H-covered AlN(0001), neutral Ga atom on Al's site, H on three top atoms in four, 1.00 nm² cell | RPBE//r²SCAN+rVV10 (remark: r2SCAN+rVV10 missed its lab check) | segregation energy from the fifth atomic layer to the top atomic layer (a covered site) (negative if favourable): -0.64 eV | segregation energy from the fifth atomic layer to the top atomic layer (a threefold site) (negative if favourable): -0.33 eV | segregation energy from the fifth atomic layer to the third atomic layer (negative if favourable): 0.00 eV
H-covered 2×2 GaN(0001) with adsorbed N adatoms, neutral Ge atom on Ga's site, 1.05 nm² simulation cell | RPBE//r²SCAN+rVV10 (remark: r2SCAN+rVV10 missed its lab check; the polar slab has an unscreened field) | segregation energy from the fifth atomic layer to the top atomic layer (a covered site) (negative if favourable): -0.43 eV | segregation energy from the fifth atomic layer to the top atomic layer (a site that bears an adatom) (negative if favourable): -0.22 eV | segregation energy, E(atomic layer 3) − E(atomic layer 5): -0.20 eV